Simulation summary

At the optB88-vdW level, ordered AlAs<sub>0.5</sub>Sb<sub>0.5</sub> (space group No. 160) (+1% uniaxial strain along [11-20]) shows a volume of 27.0 Å³/atom.
According to MACE-MPA-0 (machine-learned potential), Zr<sub>3</sub>NbTi<sub>4</sub>Si<sub>8</sub> (space group No. 25) (+1.6% biaxial strain in the (001) plane) has an energy relative to the unstrained cell of 6.748 meV/atom and a mean in-plane stress, positive in tension of 3.991 GPa.
At the PBE level, chalcopyrite CuInTe<sub>2</sub> (+2.25% biaxial strain in the (110) plane, other dimensions held) shows an energy relative to the unstrained cell of 9.069 meV/atom and a mean in-plane stress, positive in tension of 2.028 GPa.
According to HSE06, a sheet of Sb<sub>2</sub>STe<sub>2</sub> (-0.75% biaxial strain in its plane) has a calculated smallest direct gap of 1.195 eV.
At the revPBE level, CoPt (space group No. 221) shows a net magnetic moment of 1.17 μB/atom. In the lab, CoPt (L1_0, P4/mmm) shows a saturation moment per atom of 0.95 μB (sample only partially ordered, neutron diffraction).
According to PET-OMat-S (machine-learned potential), TaNbN2 (space group P-6) has a formation energy of -1.12 eV/atom.
At the RPBE level, InGaCdO<sub>4</sub> (space group No. 160) shows a calculated band gap of 0.61 eV.
According to PBEsol, Sn3GeO8 (space group Pmmm) (-0.5% biaxial strain in the (001) plane) has a volume of 11.4 Å³/atom.
At the PBEsol level, YSc<sub>2</sub>InN<sub>4</sub> (space group No. 47) (+1% biaxial strain in the (100) plane) shows a volume of 12.6 Å³/atom.
At the SevenNet-0 (machine-learned potential) level, AgLiTa<sub>2</sub>O<sub>6</sub> (space group No. 65) shows a shear modulus (Hill average) of 81.09 GPa, a Young's modulus (Hill average) of 206.9 GPa, a Poisson's ratio (Hill average) of 0.276, a longitudinal speed of sound in a polycrystal of 5.778 km/s, a transverse speed of sound in a polycrystal of 3.216 km/s and an elastic Debye temperature of 464.1 K.
According to PBEsol, YInAlN3 (space group P4mm) (at 6 GPa) has a change in volume of -3.106 %.
At the SevenNet-l3i5 (machine-learned potential) level, Sc2CoMoO6 (space group C2/m, monoclinic) (remark: without LO-TO splitting) shows a highest zone-center phonon frequency of 620 cm-1.